Compound, System, Functional, Remark, Intrinsic coercive field from the path's steepest slope (forward) [MV/cm], Intrinsic coercive field from the path's steepest slope (backward) [MV/cm]
polar Pca2₁ phase of Hf0.5Zr0.5O2 with 6.25 cat.% Y and compensating vacancies on 1.56% of O sites, "(111)-oriented film at +3% epitaxial strain, biaxial, one Hf15Zr15Y2O63 special quasirandom structure, uniform switching through the Pbcm phase, oxygen ions passing through the cation planes", r2SCAN meta-GGA, the same calculation in r2SCAN+rVV10 missed its lab check; real films switch at far lower fields, 19.2, 17.8
polar Pca2₁ orthorhombic Hf0.5Zr0.5O2, "(111)-oriented film at -1% epitaxial strain, biaxial, one Hf16Zr16O64 special quasirandom structure, uniform switching through the Pbcm phase, oxygen ions passing through the cation planes", DFT (PBEsol), the same calculation in r2SCAN+rVV10 missed its lab check; real films switch at far lower fields, 15.9, 15.9
polar Pca2₁ phase of Hf0.5Zr0.5O2 with 6.25 cat.% La and compensating vacancies on 1.56% of O sites, "(111)-oriented film at -2% epitaxial strain, biaxial, one Hf15Zr15La2O63 special quasirandom structure, uniform switching through the Pbcm phase, oxygen ions passing through the cation planes", DFT (PBEsol), the same calculation in r2SCAN+rVV10 missed its lab check; real films switch at far lower fields, 14.9, 15.1
wurtzite-type Al0.67Sc0.33N with yttrium substituted on 8.33% of the cation sites, "zero stress, single Al28Sc16Y4N48 SQS, homogeneous polarization switching via the nonpolar h-BN-like phase", DFT-LDA, the same calculation in r2SCAN+rVV10 missed its lab check; real films switch at far lower fields, 8.5, 8.3
polar Pca2₁ phase of Hf0.5Zr0.5O2 with 6.25 cat.% Sc and compensating vacancies on 1.56% of O sites, "Hf15Zr15Sc2O63 SQS (one configuration), (111) film strained biaxially by 0%, collective polarization reversal with role reversal of polar and spacer layers", r2SCAN+rVV10, this method missed its lab check; real films switch at far lower fields, 11.8, 11.4
polar orthorhombic (Pca21) ZrO2 with N on 3.12% of the anion sites and compensating vacancies on 1.56% of the O sites, "polarization flipped uniformly in a stress-free Zr32O61N2 cell, polar layers and nonpolar spacers trading roles", DFT (PBEsol), the same calculation in r2SCAN+rVV10 missed its lab check; real films switch at far lower fields, 9.2, 5.1
Mg-substituted wurtzite ZnO (25% of all cation sites) with substitution limited to every second c-plane cation layer, "σ = 0, Zn36Mg12O48 cell, uniform +P → layered hexagonal → −P switching", r2SCAN+rVV10, this method missed its lab check; real films switch at far lower fields, 14.0, 14.0
polar orthorhombic (Pca21) HfO2 with Ca on 3.12% of the cation sites and compensating vacancies on 1.56% of the O sites, "(111) film at +1% biaxial strain, one quasi-random Hf31CaO63 cell, uniform polarization reversal through the tetragonal structure", DFT-LDA, "the same calculation in r2SCAN+rVV10 missed its lab check; the tetragonal structure is no minimum here, so the path may pass by others; real films switch at far lower fields", 13.7, 11.6
wurtzite GaN with Lu on 16.7% of the cation sites, "stress-free, one quasi-random Ga40Lu8N48 cell, uniform polarization reversal through the layered hexagonal structure", r2SCAN+rVV10, this method missed its lab check; real films switch at far lower fields, 31.1, 30.9
wurtzite Al0.83Sc0.17N with Gd on 4.17% of the cation sites, "stress-free, one quasi-random Al38Sc8Gd2N48 cell, uniform polarization reversal through the layered hexagonal structure", r2SCAN meta-GGA, the same calculation in r2SCAN+rVV10 missed its lab check; real films switch at far lower fields, 23.3, 23.2
polar Pca2₁ orthorhombic HfO2, "(111) film, biaxial strain ε = -3%, uniform switching, spacer layer becoming polar and polar layer becoming spacer", DFT (PBEsol), the same calculation in r2SCAN+rVV10 missed its lab check; real films switch at far lower fields, 12.6, 15.0
polar Pca2₁ phase of Hf0.5Zr0.5O2 with 6.25 cat.% Yb and compensating vacancies on 1.56% of O sites, "unstressed, a single quasi-random Hf15Zr15Yb2O63 supercell, uniform P reversal in which polar and spacer layers trade places", DFT (PBEsol), the same calculation in r2SCAN+rVV10 missed its lab check; real films switch at far lower fields, 10.2, 9.5